When wurtzite GaN with Lu on 16.7% of the cation sites ((0001) film at -3% biaxial strain, one quasi-random Ga40Lu8N48 cell) is calculated with r2SCAN (remark: the same calculation in HSE06 missed its lab check), the computed band gap (counting any defect levels) is 2.58 eV.
We ran HSE06 on r2SCAN+rVV10 geometries on polar orthorhombic (Pca21) Hf0.5Zr0.5O2 with Gd on 6.25% of the cation sites, Ge on 3.12% of the cation sites and compensating vacancies on 1.56% of the O sites (stress-free, one quasi-random Zr15Hf14Gd2GeO63 cell, uniform polarization reversal with the polar and spacer layers swapping roles) (remark: not checked against measurements) and found that its switching barrier is 34.1 meV per formula unit.